Hf5Se4 (space group I4/m), neutral Hf vacancy (13-fold site), 27-atom cell by LDA => average DOS within approximately ±0.4 eV of the Fermi level 0.580 states/eV per atom
CaLa3Se4 (space group Pm-3m) by HISS => average DOS within approximately ±0.4 eV of the Fermi level 0.407 states/eV per atom
(11-20)-oriented ScVB4 surface (space group P6/mmm), 6.0 Å thick film by PBEsol => average DOS within approximately ±0.2 eV of the Fermi level 0.454 states/eV per atom
NiAs-type PtSn, silicon-for-platinum substitution, sublattice concentration 1/16 by PBEsol => average DOS within approximately ±0.4 eV of the Fermi level 0.399 states/eV per atom
Ta3TiRu4Ni4Pt4 (space group Immm) by MACE-MPA-0 (machine-learned potential) => bulk modulus B_0 262 GPa
(10-10)-oriented In2Ga4As3Sb3 surface (space group P31m), 19.1 Å thick film by HSE06 => calculated minimum direct band gap 0.868 eV
AuCu4Sn3 (space group Pmm2), neutral tin monovacancy (site 1 of 3), 32-atom cell, μ_i = μ_i(pure element) by PBEsol => E_f 2.0 eV
Zr4NbC4, (001) film, about 9 Å thick (on the ordered crystal's own axes) by HSEsol (remark: doubtful: this k-mesh is coarse for a metal) => work function 3.5 eV